## Zr-Co-Li-Ni compound Zr6Co6Li2Ni in Immm
DFT-LDA results
remark: doubtful: it includes the strain energy of another functional's geometry
energy of mixing from Zr2Co2Li and Zr2Co2Ni in the Immm structure: -0.851 meV/atom